{"formula": "Li2MnO2", "sg": "P-3m1", "xc": "r²SCAN+U", "density [g/cm³]": 3.65, "energy above competing phases [meV/atom]": 6}
{"formula": "Ga2SiS", "sg": "I-42d, tetragonal", "xc": "r²SCAN+rVV10", "density [g/cm³]": 3.89, "energy above competing phases [meV/atom]": 56, "cohesive energy [eV/atom]": 3.82}
{"formula": "Ba3SiS5", "sg": "Pnma, orthorhombic", "xc": "DFT (r2SCAN)", "density [g/cm³]": 4.04, "energy above competing phases [meV/atom]": -10, "cohesive energy [eV/atom]": 4.86, "experimental value": "density 4.04 g/cm³ (X-ray diffraction)"}
{"formula": "rhombohedral bismuth telluride", "sg": "R-3m, rhombohedral", "xc": "r²SCAN+rVV10", "density [g/cm³]": 7.56, "energy above competing phases [meV/atom]": -64, "cohesive energy [eV/atom]": 2.77, "experimental value": "density 7.74 g/cm³ (hexagonal, 298 K), cohesive energy 2.34 eV per atom (heats of formation)"}
{"formula": "Be3Al2Si6O18 beryl", "xc": "DFT (r2SCAN)", "density [g/cm³]": 2.63, "energy above competing phases [meV/atom]": -5, "cohesive energy [eV/atom]": 6.44, "experimental value": "density 2.64 g/cm³ (hexagonal)"}
{"formula": "calcium tungstate", "sg": "I41/a, tetragonal", "xc": "r²SCAN+U", "density [g/cm³]": 6.13, "energy above competing phases [meV/atom]": -127, "experimental value": "density 6.062 g/cm³ (293 K)"}
{"formula": "CaPb3Te4", "sg": "Cmmm", "xc": "r²SCAN+rVV10", "density [g/cm³]": 7.20, "energy above competing phases [meV/atom]": 14, "cohesive energy [eV/atom]": 3.53}
{"formula": "ZrFe6Sn6", "sg": "P6/mmm, hexagonal", "xc": "DFT (r2SCAN)", "density [g/cm³]": 8.50, "energy above competing phases [meV/atom]": 59, "cohesive energy [eV/atom]": 4.14, "states at Fermi level [per eV per atom]": 0.23}
{"formula": "ZrNiH", "sg": "Cmcm", "xc": "DFT (r2SCAN)", "density [g/cm³]": 7.30, "energy above competing phases [meV/atom]": 82, "cohesive energy [eV/atom]": 4.68, "states at Fermi level [per eV per atom]": 0.47}
{"formula": "ZrCoGa", "sg": "P-62m, hexagonal", "xc": "DFT (r2SCAN)", "density [g/cm³]": 7.86, "energy above competing phases [meV/atom]": 6, "cohesive energy [eV/atom]": 4.93, "states at Fermi level [per eV per atom]": 0.60}
{"formula": "B2 LiTl", "xc": "DFT (r2SCAN)", "density [g/cm³]": 8.58, "energy above competing phases [meV/atom]": -27, "cohesive energy [eV/atom]": 2.08, "states at Fermi level [per eV per atom]": 0.33}
{"formula": "V2SiC", "sg": "P63/mmc, hexagonal", "xc": "DFT (r2SCAN)", "density [g/cm³]": 5.27, "energy above competing phases [meV/atom]": 41, "cohesive energy [eV/atom]": 5.99, "states at Fermi level [per eV per atom]": 0.48}
{"formula": "MnAl2Si", "sg": "P42/mnm", "xc": "DFT (r2SCAN)", "density [g/cm³]": 3.76, "energy above competing phases [meV/atom]": 88, "cohesive energy [eV/atom]": 3.93}
{"formula": "Bi12ZrO20", "sg": "I23, cubic", "xc": "DFT (r2SCAN)", "density [g/cm³]": 8.96, "energy above competing phases [meV/atom]": 24, "cohesive energy [eV/atom]": 4.21}
{"formula": "LaScSi", "sg": "I4/mmm, tetragonal", "xc": "DFT (r2SCAN)", "density [g/cm³]": 4.57, "energy above competing phases [meV/atom]": -27, "cohesive energy [eV/atom]": 4.91, "states at Fermi level [per eV per atom]": 0.55}
{"formula": "Ti4MnRu3", "sg": "P4/mmm, tetragonal", "case": "spin-restricted", "xc": "DFT (r2SCAN)", "density [g/cm³]": 8.11, "cohesive energy [eV/atom]": 5.77, "states at Fermi level [per eV per atom]": 0.40}
{"formula": "HfCd", "sg": "P4/nmm", "xc": "optB86b-vdW", "density [g/cm³]": 11.51, "energy above competing phases [meV/atom]": -11, "states at Fermi level [per eV per atom]": 0.62}
{"formula": "BaGe3", "sg": "I4/mmm", "xc": "DFT (r2SCAN)", "density [g/cm³]": 5.99, "energy above competing phases [meV/atom]": 142, "cohesive energy [eV/atom]": 3.75, "states at Fermi level [per eV per atom]": 0.39}
{"formula": "wurtz-stannite Ag2CdSiS4", "xc": "r²SCAN+rVV10", "density [g/cm³]": 4.60, "energy above competing phases [meV/atom]": -7, "cohesive energy [eV/atom]": 3.65}
{"formula": "Na6(SO4)2ClF", "sg": "Fm-3m, cubic", "xc": "DFT (r2SCAN)", "density [g/cm³]": 2.53, "energy above competing phases [meV/atom]": -3, "cohesive energy [eV/atom]": 4.17, "experimental value": "density 2.5 g/cm³ (sulphohalite)"}
{"formula": "quadruple perovskite BiCu3Mn4O12", "xc": "DFT (r2SCAN)", "density [g/cm³]": 6.99, "energy above competing phases [meV/atom]": 17, "cohesive energy [eV/atom]": 4.61, "states at Fermi level [per eV per atom]": 0.20}
{"formula": "elpasolite Rb2NaBiF6", "xc": "DFT (r2SCAN)", "density [g/cm³]": 4.74, "energy above competing phases [meV/atom]": 16, "cohesive energy [eV/atom]": 3.85}
{"formula": "bismuthinite (Bi2S3)", "sg": "Pnma", "xc": "r²SCAN+rVV10", "density [g/cm³]": 6.81, "energy above competing phases [meV/atom]": -83, "cohesive energy [eV/atom]": 3.32, "experimental value": "density 6.8 g/cm³ (bismuthinite), cohesive energy 1393.7 kJ/mol, or 2.8889 eV per atom (298 K, enthalpy of atomisation at 298.15 K)"}
{"formula": "Sr2Pt2Ge", "sg": "C2/c, monoclinic", "xc": "DFT (r2SCAN)", "density [g/cm³]": 9.05, "energy above competing phases [meV/atom]": 31, "cohesive energy [eV/atom]": 4.69, "states at Fermi level [per eV per atom]": 0.46}
{"formula": "SrRu3O9", "sg": "P21/m, monoclinic", "xc": "DFT (r2SCAN)", "density [g/cm³]": 5.60, "energy above competing phases [meV/atom]": 53, "cohesive energy [eV/atom]": 4.94, "states at Fermi level [per eV per atom]": 0.38}
{"formula": "BeCdSi2P4", "sg": "I-4, tetragonal", "xc": "DFT (r2SCAN)", "density [g/cm³]": 3.31, "energy above competing phases [meV/atom]": 48, "cohesive energy [eV/atom]": 3.79}
{"formula": "spinel MnRh2O4", "xc": "r²SCAN+U", "density [g/cm³]": 6.70, "energy above competing phases [meV/atom]": -15}
{"formula": "CaFe2O4-type calcium gallate", "xc": "DFT (r2SCAN)", "density [g/cm³]": 5.63, "energy above competing phases [meV/atom]": 8, "cohesive energy [eV/atom]": 5.18}
{"formula": "manganese(III) fluoride", "sg": "C2/c, monoclinic", "xc": "r²SCAN+U", "density [g/cm³]": 3.67, "energy above competing phases [meV/atom]": -82, "experimental value": "density 3.701 g/cm³ (monoclinic, VF3 type, powder, 291 K, X-ray diffraction)"}
{"formula": "MgCdO2", "sg": "I41/amd, tetragonal", "xc": "DFT (r2SCAN)", "density [g/cm³]": 6.17, "energy above competing phases [meV/atom]": 88, "cohesive energy [eV/atom]": 4.14}
{"formula": "BaP3", "sg": "P21/c, monoclinic", "xc": "DFT (r2SCAN)", "density [g/cm³]": 3.76, "energy above competing phases [meV/atom]": 10, "cohesive energy [eV/atom]": 3.88}
{"formula": "CdGaPS", "sg": "R3m, rhombohedral", "xc": "DFT (r2SCAN)", "density [g/cm³]": 4.52, "energy above competing phases [meV/atom]": 39, "cohesive energy [eV/atom]": 3.19}